DFT results

6H-SiC(0001)/Pt$_3$Zn interface by r2SCAN with HSE06 band edges (remark: this method failed its lab check) => electron barrier 1.52 eV, hole barrier 1.39 eV
aluminum(110)/h-BN monolayer junction by r2SCAN+rVV10 with HSE06 band edges => electron barrier 2.523 eV, hole barrier 3.098 eV
tetragonal ditantalum silicide (101)/orthorhombic InSbS$_3$(001) stack by r2SCAN+rVV10 with HSE06 band edges (remark: this method failed a lab check: a barrier's change between two metals on one substrate) => electron barrier 0.25 eV, hole barrier 1.90 eV
P63/mmc Ti3AlC2(0001) on I-42d CuAlS2(101) by r2SCAN+rVV10 with HSE06 band edges (remark: this method failed a lab check: a barrier's change between two metals on one substrate) => electron barrier 1.35 eV, hole barrier 1.78 eV
6H-SiC(0001)/ErAu$_2$ interface by r2SCAN with HSE06 band edges (remark: this method failed its lab check; 4f levels left out) => electron barrier 1.12 eV, hole barrier 1.79 eV
β-Ga$_2$O$_3$(010)/TiIr interface by r2SCAN with HSE06 band edges (remark: this method failed its lab check) => electron barrier 0.31 eV, hole barrier 3.88 eV
P4/mbm Mo3B2(201) on Fm-3m MgO(100) by r2SCAN+rVV10 with HSE06 band edges (remark: this method failed a lab check: a barrier's change between two metals on one substrate) => electron barrier 3.40 eV, hole barrier 3.29 eV
Ga$_2$AsSb(001)/aluminum interface by r2SCAN with HSE06 band edges (remark: this method failed a lab check: a barrier's change between two contacts on one III–V crystal; this method failed a lab check: a barrier's change between two nitrides or other such compounds on Si or Ge) => electron barrier 0.08 eV, hole barrier 0.33 eV
RhGe on InGaP2(001) by r2SCAN with HSE06 band edges (remark: this method failed a lab check: a barrier's change between two contacts on one III–V crystal; this method failed a lab check: a barrier's change between two nitrides or other such compounds on Si or Ge) => electron barrier 0.90 eV, hole barrier 0.83 eV
platinum(111)/zirconium disulfide monolayer junction by r2SCAN+rVV10 with HSE06 band edges (remark: this method failed a lab check: a barrier's change between two contacts, against spectra) => electron barrier 0.758 eV, hole barrier 1.228 eV
3C-SiC(001)/hafnium diboride interface by r2SCAN with HSE06 band edges (remark: this method failed its lab check) => electron barrier 0.60 eV, hole barrier 1.63 eV
nickel(111) deposited on YLF(112) by r2SCAN+rVV10 with HSE06 band edges => electron barrier 4.10 eV
silicon(111)/vanadium nitride interface by r2SCAN with HSE06 band edges (remark: this method failed its lab check) => electron barrier 0.38 eV, hole barrier 0.74 eV
interface between a-Hf$_{0.8}$Sr$_{0.2}$O$_{1.54}$N$_{0.17}$ and gallium nitride by r2SCAN with hybrid band edges (remark: a learned potential made the glass; this method failed a lab check: barrier for electrons) => electron barrier 1.923 eV
Fm-3m TiN(100) on Ia-3 AgSbF6(100) by r2SCAN+rVV10 with HSE06 band edges (remark: this method failed a lab check: a barrier's change between two metals on one substrate) => electron barrier 0.10 eV, hole barrier 3.23 eV
zinc oxide (000-1)/YAg interface by r2SCAN with HSE06 band edges (remark: this method failed its lab check) => electron barrier -0.67 eV, hole barrier 3.17 eV
Er2Pt on Si(001) by r2SCAN with HSE06 band edges (remark: this method failed its lab check; 4f levels left out) => electron barrier 0.34 eV, hole barrier 0.78 eV
zinc oxide (0001)/LaNi$_3$ interface by r2SCAN with HSE06 band edges (remark: this method failed its lab check) => electron barrier -0.52 eV, hole barrier 3.02 eV
gallium arsenide (001)/titanium nitride interface by r2SCAN with HSE06 band edges (remark: this method failed a lab check: a barrier's change between two contacts on one III–V crystal; this method failed a lab check: a barrier's change between two nitrides or other such compounds on Si or Ge) => electron barrier 0.95 eV, hole barrier 0.27 eV [experiment: TiN on GaAs: Schottky barrier for electrons = 0.61 eV (298 K, FATFET gate, oxygen-containing evaporated TiN film under Au, ideality factor 1.12, forward I-V)]
P63/mmc Ti3Al(10-10) on I41/amd TiO2(101) by r2SCAN+rVV10 with HSE06 band edges (remark: this method failed a lab check: a barrier's change between two metals on one substrate) => electron barrier 0.09 eV, hole barrier 3.50 eV
interface between a-Be$_2$P$_2$O$_7$ and 4H-SiC by r2SCAN with hybrid band edges (remark: a learned potential made the glass; this method failed a lab check: barrier for electrons) => electron barrier 3.653 eV
germanium replacing silicon at the interface between TiN(111) and Si(111), 1.95 × 10¹⁴ atoms per square centimeter by r2SCAN (remark: an idealized interface; this method failed its lab check) => electron barrier 0.12 eV, hole barrier 0.66 eV
monolayer TiS3 on Pd(100) by r2SCAN+rVV10 with HSE06 band edges (remark: this method failed a lab check: a barrier's change between two contacts, against spectra) => electron barrier 0.301 eV, hole barrier 0.815 eV
Os(0001) on SrHfO3(001) (orthorhombic perovskite structure) by r2SCAN+rVV10 with HSE06 band edges => electron barrier 2.16 eV
thallium(0001)/palladium disulfide monolayer junction by r2SCAN+rVV10 with HSE06 band edges (remark: this method failed a lab check: a barrier's change between two contacts, against spectra) => electron barrier 0.442 eV, hole barrier 1.795 eV
P42/mnm TaO2(110) on P42/mnm GeO2(100) by r2SCAN+rVV10 with HSE06 band edges (remark: this method failed a lab check: a barrier's change between two metals on one substrate) => electron barrier -0.51 eV, hole barrier 4.26 eV
tetragonal Sr$_2$Nb$_5$O$_9$(001)/cubic cadmium sulfide (100) stack by r2SCAN+rVV10 with HSE06 band edges (remark: this method failed a lab check: a barrier's change between two metals on one substrate) => electron barrier -0.25 eV, hole barrier 2.36 eV
gallium nitride (0001)/cobalt aluminide interface by r2SCAN with HSE06 band edges (remark: this method failed its lab check) => electron barrier -0.35 eV, hole barrier 3.50 eV
Ga$_2$AsSb(110)/cobalt disilicide interface by r2SCAN with HSE06 band edges (remark: this method failed a lab check: a barrier's change between two contacts on one III–V crystal; this method failed a lab check: a barrier's change between two nitrides or other such compounds on Si or Ge) => electron barrier 0.04 eV, hole barrier 0.37 eV
orthorhombic nickel monosilicide (111)/orthorhombic RbO(011) stack by r2SCAN+rVV10 with HSE06 band edges (remark: this method failed a lab check: a barrier's change between two metals on one substrate) => electron barrier 2.59 eV, hole barrier 0.91 eV
Ga$_2$AsP(110)/cadmium interface by r2SCAN with HSE06 band edges (remark: this method failed a lab check: a barrier's change between two contacts on one III–V crystal; this method failed a lab check: a barrier's change between two nitrides or other such compounds on Si or Ge) => electron barrier 1.24 eV, hole barrier 0.57 eV
CuGa2 on AlN(0001) by r2SCAN with HSE06 band edges (remark: this method failed its lab check) => electron barrier 2.71 eV, hole barrier 2.89 eV